Computed values

When the recoil ejection of HfCl4 from the surface of initially bare amorphous HfO2, then modified (O replaced by 2 Cl: 2.5 per nm²) (kick along the outward normal to the group HfCl4 as a whole with ligands that it shared with its neighbours, which has 2 Hf-O and 4 Cl-Hf bonds to the surface and whose Hf lies 2.38 Å below the highest atom, 1.19 nm² cell at 0 K) is calculated with r²SCAN molecular dynamics (remark: not checked against measurements; may be off, as the trajectory didn't conserve energy well; a learned potential made the glass), the estimated final outward KE of escaped HfCl4 following a recoil of 12.88 eV is 0.45 eV.